{"compound": "Cs6BiSbTe6", "space_group": "No. 160", "method": "DFT-HSE06", "density [g/cm³]": 4.481, "mean distance to the nearest neighbour [Å]": 3.246, "lattice constant a [Å]": 12.48, "lattice constant c [Å]": 15.61, "mean distance from Sb to its 3 nearest neighbours [Å]": 2.777, "mean distance from Bi to its 3 nearest neighbours [Å]": 2.862}
{"compound": "CsKSiF2Br2Cl2", "space_group": "No. 22", "method": "DFT-HSE06", "density [g/cm³]": 2.973, "mean distance to the nearest neighbour [Å]": 2.375, "lattice constant a [Å]": 9.747, "lattice constant b [Å]": 10.14, "lattice constant c [Å]": 10.60, "mean distance from Cs to its 12 nearest neighbours [Å]": 3.631}
{"compound": "Y2N", "space_group": "No. 141", "method": "DFT-r2SCAN", "density [g/cm³]": 5.098, "mean distance to the nearest neighbour [Å]": 2.425, "mean distance from N to its 6 nearest neighbours [Å]": 2.439}
{"compound": "W5Al", "space_group": "No. 12", "method": "DFT-r2SCAN", "density [g/cm³]": 16.67, "mean distance to the nearest neighbour [Å]": 2.701, "lattice constant a [Å]": 9.901, "lattice constant b [Å]": 3.159, "lattice constant c [Å]": 6.368, "β of the conventional cell [°]": 108.9}
{"compound": "VWCo2Ge2", "space_group": "No. 31", "method": "DFT-r2SCAN", "density [g/cm³]": 10.72, "mean distance to the nearest neighbour [Å]": 2.380, "lattice constant a [Å]": 3.604, "lattice constant b [Å]": 6.121, "lattice constant c [Å]": 6.994, "mean distance from V to its 11 nearest neighbours [Å]": 2.711}
{"compound": "Ni9AgAu2C3", "space_group": "P-3m1", "method": "DFT-PBEsol", "density [g/cm³]": 10.86, "mean distance to the nearest neighbour [Å]": 2.048, "lattice constant a [Å]": 5.356, "lattice constant c [Å]": 6.563, "mean distance from Au to its 12 nearest neighbours [Å]": 2.676, "mean distance from Ag to its 12 nearest neighbours [Å]": 2.684}
{"compound": "CaMgInZn4", "space_group": "No. 119", "method": "DFT-r2SCAN", "density [g/cm³]": 5.472, "mean distance to the nearest neighbour [Å]": 2.707, "mean distance from Mg to its 10 nearest neighbours [Å]": 2.867, "mean distance from In to its 10 nearest neighbours [Å]": 2.867}
{"compound": "Fe3Al", "space_group": "Immm", "method": "DFT-PBEsol", "density [g/cm³]": 7.120, "mean distance to the nearest neighbour [Å]": 2.451, "mean distance from Al to its 8 nearest neighbours [Å]": 2.451, "measured": "Fe3Al (Fm-3m): density 6.7 g/cm³"}
{"compound": "Zr5Ti3Au2Ag2", "space_group": "No. 44", "method": "DFT-r2SCAN", "density [g/cm³]": 8.492, "mean distance to the nearest neighbour [Å]": 2.930, "lattice constant a [Å]": 4.478, "lattice constant b [Å]": 4.478, "lattice constant c [Å]": 23.59, "mean distance from Zr to its 12 nearest neighbours [Å]": 3.056}
{"compound": "ZrO2", "space_group": "No. 12", "method": "DFT-HSE06", "density [g/cm³]": 4.624, "mean distance to the nearest neighbour [Å]": 2.002, "lattice constant a [Å]": 13.24, "lattice constant b [Å]": 3.978, "lattice constant c [Å]": 7.034, "β of the conventional cell [°]": 107.1, "measured": "ZrO2 (phase not stated): density 6.1 g/cm³ (structural zirconia ceramic)"}
{"compound": "Zr6ON", "space_group": "No. 149", "method": "DFT-r2SCAN", "density [g/cm³]": 6.594, "mean distance to the nearest neighbour [Å]": 2.277, "lattice constant a [Å]": 5.696, "lattice constant c [Å]": 10.35, "mean distance from O to its 6 nearest neighbours [Å]": 2.299, "mean distance from N to its 6 nearest neighbours [Å]": 2.274}
{"compound": "SrSn2O3", "space_group": "No. 63", "method": "DFT-HSE06", "density [g/cm³]": 5.457, "mean distance to the nearest neighbour [Å]": 2.153, "lattice constant a [Å]": 6.099, "lattice constant b [Å]": 9.589, "lattice constant c [Å]": 7.763, "mean distance from Sr to its 5 nearest neighbours [Å]": 2.577}
{"compound": "Cd8SO4SeTe2", "space_group": "No. 6", "method": "DFT-r2SCAN", "density [g/cm³]": 6.208, "mean distance to the nearest neighbour [Å]": 2.343, "lattice constant a [Å]": 8.483, "lattice constant b [Å]": 4.168, "lattice constant c [Å]": 10.06, "β of the conventional cell [°]": 90.14}
{"compound": "KRb5Br6", "space_group": "No. 8", "method": "DFT-HSE06", "density [g/cm³]": 3.151, "mean distance to the nearest neighbour [Å]": 3.414, "lattice constant a [Å]": 8.290, "lattice constant b [Å]": 14.36, "lattice constant c [Å]": 8.821, "β of the conventional cell [°]": 108.3}
{"compound": "BaSr3Rh2H10", "space_group": "Pmm2", "method": "DFT-HSE06", "density [g/cm³]": 4.450, "mean distance to the nearest neighbour [Å]": 1.945, "lattice constant a [Å]": 5.358, "lattice constant b [Å]": 5.464, "lattice constant c [Å]": 7.852, "mean distance from Sr to its 10 nearest neighbours [Å]": 2.726}
{"compound": "ZrRuSi", "space_group": "P21/m", "method": "DFT-r2SCAN", "density [g/cm³]": 7.554, "mean distance to the nearest neighbour [Å]": 2.533, "mean distance from Ru to its 6 nearest neighbours [Å]": 2.562}